Calculated properties

| Crystal | Symmetry | System | Theory | Remark | Result |
|---|---|---|---|---|---|
| ordered Sc0.5In0.5N | I4_1/amd, no. 141 | at 2.5 GPa | DFT-PBEsol | - | cell volume per atom 11.8 Å³/atom |
| LiInSSe | I2_12_12_1, no. 24 | - | DFT-PBEsol | without LO-TO splitting | highest Γ-point phonon frequency 365 1/cm |
| Ba2Zn2SiPb | P-6m2, no. 187 | +0.75% shear strain between [1-100] and [11-20] | DFT-PBEsol | without LO-TO splitting | highest Γ-point phonon frequency 222 1/cm |
| ScB2C2 | I4/mcm | - | PET-MAD-S 1.6 (machine-learned potential) | - | wavenumber of the lowest-lying optical phonon at the Brillouin zone centre (negative if imaginary) 190.2 1/cm |
| intermetallic AlPtNiZn | I-4m2, no. 119 | - | HSE12 | - | mean density of states in a window of roughly ±0.2 eV centred on EF 0.193 states/eV per atom; average electron speed at the Fermi level 11.46 10⁵ m/s |
| Zr3TiO8 | P-43m | - | SCAN | - | formation energy per atom -3.73 eV atom⁻¹ |
| La6LuScO2 | Fm-3m | - | DFT-r2SCAN | - | unit cell dimension a 10.29 angstrom; D_calc 6.611 g cm⁻³; mean nearest-neighbor separation 2.786 angstrom; shortest center-to-vertex distance in the Lu coordination polyhedron 3.639 angstrom; distance from lutetium to the furthest atom in its first coordination sphere 3.639 angstrom |
| niobium tungsten vanadium carbide NbWVC3 | Cm, no. 8 | - | DFT-PBEsol | - | longitudinal sound velocity vl (polycrystalline) 7.450 km s⁻¹; transverse sound velocity vt of the polycrystalline aggregate 4.167 km s⁻¹; Debye temperature derived from elastic moduli 635.5 K |